First-principles data

formula; space group; system; functional; volume [Å³ per atom]
NbPt3S6Se2; P2/m; -; GFN1-xTB (tight binding); 17
NbWV2O8; P2/m; +0.75% uniaxial strain along [100]; DFT (PBE); 11